DFT results

activated complex for carbon diffusion into the aluminum-terminated (110) face of Al3Ti, 1.4 C/nm², most stable subsurface site at depth ≤ 2.15 Å ↔ most stable site at depth 2.15–5 Å by rev-vdW-DF2 (remark: a whole plane shifted sideways, so it may depend on the slab's size) => z(C) − z(top atoms of clean surface) -4.61 Å, shortest d(C–Al) 1.87 Å, shortest d(C–Ti) 2.21 Å, net Bader charge of C -2.75 e